First-principles data

DFT-r2SCAN gives YRh₂Ge₂ (space group P4/nmm) a Rh–Ge nearest-neighbor distance of 2.40 angstrom and an Y–Rh nearest-neighbor distance of 3.18 angstrom. DFT-r2SCAN gives ZnGeO₃ (space group Amm2) a Ge–O nearest-neighbor distance of 1.72 angstrom and a Zn–O nearest-neighbor distance of 2.01 angstrom. DFT-r2SCAN gives Sc₆Pd₅ (space group Cmmm) a Sc–Pd nearest-neighbor distance of 2.81 angstrom. DFT-r2SCAN gives SrMgAu₂Al (space group I4̄m2) an Au–Al nearest-neighbor distance of 2.66 angstrom, a Mg–Au nearest-neighbor distance of 2.66 angstrom and a Sr–Au nearest-neighbor distance of 3.40 angstrom. r2SCAN+rVV10 predicts that Y₄RuTe₃ (space group Cmmm) has an Y–Ru nearest-neighbor distance of 2.61 angstrom and an Y–Te nearest-neighbor distance of 3.06 angstrom. DFT-r2SCAN gives Zn₆Ga₁₂Al (space group R3̄) a Zn–Ga nearest-neighbor distance of 2.58 angstrom and a Ga–Al nearest-neighbor distance of 2.65 angstrom. r2SCAN+rVV10 predicts that Mn₃Pd₂Te₈ (space group C2/m) has a Mn–Te nearest-neighbor distance of 2.71 angstrom and a Pd–Te nearest-neighbor distance of 2.71 angstrom. DFT-r2SCAN predicts that Ta₂Pt₉In (space group P4/mmm) has a Ta–Pt nearest-neighbor distance of 2.71 angstrom, a nearest-neighbour spacing d(Pt–Pt) of 2.78 angstrom and a Pt–In nearest-neighbor distance of 2.81 angstrom. r2SCAN+rVV10 predicts that Tl₆TeI₂Cl₂ (space group C2/m) has a Tl–Cl nearest-neighbor distance of 3.04 angstrom, a Tl–Te nearest-neighbor distance of 3.15 angstrom and a Tl–I nearest-neighbor distance of 3.29 angstrom. r2SCAN+U predicts that MnP₄O₁₁ (space group P1̄) has a P–O nearest-neighbor distance of 1.46 angstrom and a Mn–O nearest-neighbor distance of 2.12 angstrom. DFT-r2SCAN gives Y₃NiIr₂In₃ (space group P6̄2m) a Ni–In nearest-neighbor distance of 2.66 angstrom, an Ir–In nearest-neighbor distance of 2.87 angstrom and an Y–Ir nearest-neighbor distance of 2.96 angstrom. DFT-r2SCAN gives Ce₂TcNi₃Si₄ (space group P4̄m2) a Ni–Si nearest-neighbor distance of 2.33 angstrom, a Tc–Si nearest-neighbor distance of 2.39 angstrom and a Ce–Si nearest-neighbor distance of 3.09 angstrom.